{"compound": "Ca₄Sn₅Ge₂", "space_group": "P2/m", "method": "r2SCAN", "dip position in the reflection spectrum [nm]": 530, "dip reflectivity R_dip [%]": 48}
{"compound": "CaPt₂In₃", "space_group": "Pn-3m", "method": "r2SCAN", "dip position in the reflection spectrum [nm]": 480, "dip reflectivity R_dip [%]": 44}
{"compound": "yttrium platinum borocarbide (YPt₂B₂C)", "space_group": "I4/mmm", "method": "r2SCAN", "dip position in the reflection spectrum [nm]": 580, "dip reflectivity R_dip [%]": 37}
{"compound": "CaLa₄S₅", "space_group": "I4/m", "method": "r2SCAN+rVV10", "dip position in the reflection spectrum [nm]": 540, "dip reflectivity R_dip [%]": 12}
{"compound": "Pt₆ZnIn", "space_group": "P4/mmm", "method": "r2SCAN", "dip position in the reflection spectrum [nm]": 700, "dip reflectivity R_dip [%]": 57}
{"compound": "Hf₃Ir₂PdAl₃", "space_group": "P-62m", "method": "r2SCAN", "dip position in the reflection spectrum [nm]": 550, "dip reflectivity R_dip [%]": 48}
{"compound": "BiScS2", "space_group": "P2/c", "method": "r2SCAN+rVV10", "dip position in the reflection spectrum [nm]": 730, "dip reflectivity R_dip [%]": 27}
{"compound": "Y₃Mg₂Pt₃", "space_group": "P6₃/mcm", "method": "r2SCAN", "dip position in the reflection spectrum [nm]": 440, "dip reflectivity R_dip [%]": 36}
{"compound": "PdGaGe", "space_group": "F-43m", "method": "r2SCAN", "dip position in the reflection spectrum [nm]": 650, "dip reflectivity R_dip [%]": 52}
{"compound": "Ca2ZnGa3", "space_group": "Fmmm", "method": "r2SCAN", "dip position in the reflection spectrum [nm]": 390, "dip reflectivity R_dip [%]": 40}
{"compound": "Na3PtSb2", "space_group": "Immm", "method": "r2SCAN+rVV10", "dip position in the reflection spectrum [nm]": 420, "dip reflectivity R_dip [%]": 36}
{"compound": "Cu₅ZnAl₂", "space_group": "I4₁/amd", "method": "r2SCAN", "dip position in the reflection spectrum [nm]": 600, "dip reflectivity R_dip [%]": 24}
{"compound": "YbTl", "space_group": "Pm-3m", "method": "r2SCAN", "dip position in the reflection spectrum [nm]": 530, "dip reflectivity R_dip [%]": 59}
{"compound": "BaAu₂GaGe", "space_group": "I-4m2", "method": "r2SCAN", "dip position in the reflection spectrum [nm]": 550, "dip reflectivity R_dip [%]": 56}
{"compound": "Sr₂In₃Ge", "space_group": "Cm", "method": "r2SCAN", "dip position in the reflection spectrum [nm]": 690, "dip reflectivity R_dip [%]": 51}
{"compound": "Y₅Si₃C", "space_group": "P6₃/mcm", "method": "r2SCAN", "dip position in the reflection spectrum [nm]": 690, "dip reflectivity R_dip [%]": 41}